* bare bixbyite In2O3(111), I atom (bonded to 2 In of the surface) of reacted SiH2I2 (split into H2ISi (on O) and I (on In)), coverage 0.56 per nm²: HSE06 ΔSCF on r2SCAN+rVV10 geometries (remark: its lab check passed, but had no case like this; other products may be lower) EB(I 3d5/2) (adsorbate-free surface E_vac = 0, calibrated to one experimental line) 624.53 eV
* fluorinated wurtzite ZnO(10-10), with 11.9 F per nm², I atom (bonded to 2 Zn of the surface) of reacted SiH2I2 (split into FH2ISi (with F from the slab, with no bond to the surface) and I (on Zn)), coverage 0.75 per nm²: r2SCAN ΔSCF on r2SCAN+rVV10 geometries (remark: its lab check passed, but had no case like this; the surface is metastable, as it has a lower form; other products may be lower) EB(I 3d5/2) (adsorbate-free surface E_vac = 0, calibrated to one experimental line) 626.55 eV
* monoclinic HfO2(-111) hydroxylated to 2.3 bridged and 2.3 terminal OH groups/nm², I atom (in I3Si; bonded to Si; one of 2 alike) of reacted SiI4 (split into I3Si (on Hf and O) and I (on Hf)), θ = 0.76 nm⁻²: r2SCAN ΔSCF on r2SCAN+rVV10 geometries (remark: its lab check passed, but had no case like this; other products may be lower) EB(I 3d5/2) (adsorbate-free surface E_vac = 0, calibrated to one experimental line) 625.57 eV
* distorted form of the adsorbate-free c-TaN(100) surface, I atom (bonded to Si, and to Ta of the surface; one of 2 alike) of intact adsorbed SiH2I2, θ = 0.65 nm⁻²: RPBE ΔSCF on r2SCAN+rVV10 geometries (remark: its lab check passed, but had no case like this; the thin slab distorts; the surface is metastable, as it has a lower form; the slab is probably too thin, so it may be 0.4 eV off; at best metastable, as a reacted form is lower) I 3d5/2 core-level binding energy relative to EF (calibrated against one experimental peak) 620.41 eV
* pristine NiSi(010) in the Pnma setting with b as the smallest lattice parameter, I atom (bonded to Ti, and to Si of the surface) of intact adsorbed TiI4, θ = 0.89 nm⁻²: PBEsol ΔSCF on r2SCAN+rVV10 geometries (remark: its lab check passed, but had no case like this; the thin slab distorts; the surface is metastable, as it has a lower form; partly dissociated, with a bond stretched by over 18%; at best metastable, as a reacted form is lower) I 3d5/2 core-level binding energy relative to EF (calibrated against one experimental peak) 619.29 eV
* hydroxylated α-Al2O3(0001) slab carrying 15.3 bridging OH groups per square nanometer of surface, I atom (bonded to Al; accepting 2 H bonds from O; one of 3 alike) of intact adsorbed AlI3, θ = 0.73 nm⁻²: r2SCAN ΔSCF on r2SCAN+rVV10 geometries (remark: its lab check passed, but had no case like this) EB(I 3d5/2) (adsorbate-free surface E_vac = 0, calibrated to one experimental line) 622.73 eV
* clean Co(0001) surface, I atom (bonded to 3 Co of the surface; one of 4 alike) of reacted SiI4 (split into Si (on Co) and 4 × I (on Co)), θ = 1.19 nm⁻²: RPBE ΔSCF on r2SCAN+rVV10 geometries (remark: its lab check passed, but had no case like this; other products may be lower) I 3d5/2 core-level binding energy relative to EF (calibrated against one experimental peak) 619.53 eV
* clean Mo(110) surface, I atom (bonded to 3 Mo of the surface) of reacted TiI4 (split into I3Ti (on Mo) and I (on Mo)), θ = 0.89 nm⁻²: r2SCAN ΔSCF on r2SCAN+rVV10 geometries (remark: its lab check passed, but had no case like this; other products may be lower) I 3d5/2 core-level binding energy relative to EF (calibrated against one experimental peak) 620.20 eV